Task: estimate the MACE-MPA-0 (machine-learned potential) result for ordered SnS0.25Se0.75 [Pmmm].
Answer: cell volume per atom 27.1 Å3/atom

In experiments on unstrained PtCu (hongshiite, R-3m), the density is 15.63 g/cm³. In experiments on unstrained PtCu (L1_1 (rhombohedral, ordered), R-3m), a = 2.7, c = 12.9 Å.
Q: What does GGA-PBE give for L11 PtCu [R-3m] (-1% uniaxial strain along [0001])?
A: The cell parameter a is 2.744 Å, the c lattice constant is 12.87 Å, the ρ_calc is 15.36 g/cm^3, the nearest-neighbor distance averaged over all atoms is 2.667 Å, the shortest Cu–neighbor distance in the first coordination shell is 2.667 Å and the longest Cu–X distance (X = first-shell neighbor) is 2.744 Å.

Q: What does GGA-PBEsol give for Dy1 O4 Ta1 [P2/c] (+2% (010) biaxial strain)?
A: The largest atomic spin magnetic moment is 4.842 Bohr magnetons, the E_strain is 9.449 meV per atom and the half-trace of the in-plane stress tensor (compression negative) is 6.259 GPa.

Q: What does GGA-PBEsol give for a nanosheet of ordered W0.5Mo0.5S2 (+1% equibiaxial in-plane strain)?
A: The E_strain is 2.848 meV per atom and the mean in-plane stress (σxx + σyy)/2 (negative in compression) is 1.725 N/m.

Task: estimate the GGA-PBE result for Al1 S2 Si2 V1 [P4mm].
Answer: cell volume per atom 14.9 Å3/atom

Task: estimate the DFT-LDA result for zinc-blende GaBi [F-43m].
Answer: Poisson's ratio (Hill) 0.287, longitudinal sound speed in the polycrystalline material 3.181 km/s, vt (polycrystal) 1.740 km/s and Debye characteristic temperature from elastic data 184.3 K

Task: estimate the PET-MAD-S 1.6 (machine-learned potential) result for Al1 F4 Rb1 [Pmmn].
Answer: heat of formation -3.67 eV/atom

Q: What does PBE+D3 give for As2 Ca1 Ga1 Li1 [P3m1] (-2.4% (0001) biaxial strain) (remark: without LO-TO splitting)?
A: The maximum zone-center phonon frequency (no LO-TO splitting) is 403 cm⁻¹.

As measured, unstrained VO2 (monoclinic) has a band gap of 0.7 eV (semiconducting phase below 68 C).
Q: What does DFT-LDA give for rutile VO2 [P42/mnm] (+1% [100] uniaxial strain)?
A: The calculated bandgap is 0.00 eV.

Task: estimate the WC result for Cu1 La1 O1 S1 [P4/nmm] (+1.5% [110] uniaxial strain).
Answer: E_strain 1.393 meV per atom and uniaxial stress (+ tensile, − compressive) 1.858 GPa

Task: estimate the DFT-LDA result for Cl4 Pb1 Sn1 [R-3m].
Answer: C33 22.14 GPa, C44 14.58 GPa and Poisson's ratio (Hill) 0.342

Task: estimate the GGA-PBE result for Nb1 Si2 Ti1 [P4/mmm].
Answer: calculated bandgap 0.00 eV

Task: estimate the PBE+D3(BJ) result for Al1 As1 B1 Sb1 [R3m] (remark: without LO-TO splitting).
Answer: maximum zone-center phonon frequency (no LO-TO splitting) 597 cm⁻¹

Q: What does WC give for In2GaPAs2 [Immm] (at 4 GPa)?
A: The average DOS within approximately ±0.2 eV of the Fermi level is 0.505 states/eV per atom.

Q: What does GGA-PBE give for Rb2FCl [Pma2] (remark: doubtful)?
A: The hole effective mass (harmonic mean over directions) is 8.143 m₀.

Task: estimate the PET-OMat-S (machine-learned potential) result for cubic BaZrO3 [Pm-3m] (-1% [111] uniaxial strain).
Answer: E_strain 0.995 meV per atom and uniaxial stress (+ tensile, − compressive) -2.131 GPa